DFT results

compound  space group  case  theory  remark  result
Pd2PtSe  Cmcm  (001) surface, slab: large  r2SCAN  -  r2SCAN-calculated oxygen adsorption energy ΔE_O 1.43 eV; energy of adsorption of OH (r²SCAN meta-GGA) 0.54 eV; r2SCAN adsorption energy of O relative to that of OH 0.89 eV
PtV2O6  C2/c  -  r2SCAN  -  calculated density 5.26 g cm⁻³; ΔE vs. competing phases 15 meV/atom; atomisation energy per atom 5.59 eV per atom
MnSiN2  Pna21  (210) surface  r2SCAN  -  γ_surf 2.0 J/m^2
CsMgTeBr  P-42m  -  r2SCAN+rVV10  -  magnetization M 0.0 μ_B/atom
RuSbI  P213  (110) surface  r2SCAN+rVV10  -  γ_surf 1.1 J/m^2
CuScTi2S6  I41/amd  -  PET-MAD corrected by r2SCAN, by classical dynamics  an upper limit  log₁₀ of the 600 K Cu self-diffusivity D* (defect-free lattice, may be an upper limit) -7.96 log₁₀ of cm²/s
Sr2Ca2Cu(PO4)3  I-4  -  r2SCAN  -  magnetization M 0.0 μ_B/atom
Li2HfZrCo2Si2  P-4m2  -  r2SCAN  -  magnetization M 0.0 μ_B/atom
CsRbPt  P63/mmc  -  HSE06  -  calculated E_gap 2.3 eV
EuMg11Si12O36  Pmm2  -  r2SCAN  the magnetic order is undecided  magnetization M 0.1 μ_B/atom
Cu3VTe3Se  R3m  -  r2SCAN  the magnetic order is undecided  magnetization M 0.0 μ_B/atom
MgHfF6  R-3  -  HSE06  -  calculated minimum vertical gap between the valence and conduction bands 9.91 eV
ZrZn3  P63/mmc  -  r2SCAN  -  incompressibility 112 GPa
CdTe2  Pa-3  (110) surface  r2SCAN+rVV10  -  γ_surf 0.5 J/m^2
BaGa4Se7  Pmn21  -  r2SCAN+rVV10  -  formation energy -1.0 eV per atom
Cu3AuO4  P-6m2  -  r2SCAN  -  formation energy -0.6 eV per atom
Na2SrGeSb2(PO4)6  C2/c  -  r2SCAN  -  incompressibility 50 GPa
Si4Te5Se3  I-4  -  r2SCAN  -  formation energy -0.2 eV per atom
NbPtAl  Cmcm  (100) surface  r2SCAN  -  work function 4.4 eV
NiAs-type MgS  P63/mmc  -  r2SCAN  -  hydrogenic donor binding energy 44.4 meV; orbit radius of a donor electron in the hydrogenic model 12.3 Å; static permittivity ε_s in the screened Coulomb potential of a point charge 13.1
Pb6Cu2S7  R-3  -  HSE06  -  calculated E_gap 1.4 eV
Ba4Sb2S  I-42d  -  r2SCAN+rVV10  -  magnetization M 0.0 μ_B/atom
Ra2InNbO6  Fm-3m  -  r2SCAN  -  calculated E_gap 4.0 eV
La3In2Al3O12  Ia-3d  -  r2SCAN  -  modulus of elasticity in shear 72 GPa; Young modulus 188 GPa
Ca4Ag4BAs3S12  R3  -  r2SCAN  -  formation energy -1.0 eV per atom
Hf2TiO6  P21/c  (21-1) surface  r2SCAN  -  ionization energy 7.3 eV
U3Zr6C7N2  P-31m  -  r2SCAN  -  calculated density 9.30 g cm⁻³; atomisation energy per atom 7.30 eV per atom; density of states at the Fermi energy 0.532 per eV per atom
Ta3W2In  Cmcm  -  r2SCAN  -  mean atomic volume 18 Å³/atom
Bi3SbS6  P21/m  -  r2SCAN+rVV10  -  mean atomic volume 25 Å³/atom
LaThSc2Ge2  P4/mmm  -  r2SCAN  -  largest site-resolved magnetic moment 0.35 μB; magnetization 0.18 T; magnitude of the spin polarisation of the Fermi-level density of states 14 %; energetic preference for ferromagnetism over the lowest-lying alternative ordering 6 meV per magnetic atom
Hf2TaW3  P63/mmc  -  r2SCAN  -  magnetization M 0.0 μ_B/atom
W2N3  P63/mcm  H interstitial defect (H_i)  r2SCAN  -  H–host binding energy for a single guest atom -0.18 eV; relaxation volume of one H interstitial 2.1 Å³; net cell magnetic moment change ΔM for one added H atom 0.00 μB